Calculated properties

formula; system; theory; remark; calculated mean energy of the minority-spin Pb s level in the gap (above the valence band edge) [eV]; calculated bottom of the minority-spin Pb s level in the gap (above the valence band edge) [eV]; calculated top of the minority-spin Pb s level in the gap (above the valence band edge) [eV]; filling of the minority-spin Pb s level in the gap [%]; share on Pb of the minority-spin Pb s level in the gap [%]
Pb-doped InP (F-43m, 3.1×10²⁰ cm⁻³, 1.56% of In sites substituted); neutral dopants in a periodic supercell, lattice constants fixed at the undoped r2SCAN+rVV10 values, without SOC; TASK on r2SCAN geometries; not checked against measurements; 1.59; 1.51; 1.64; 0.0; 28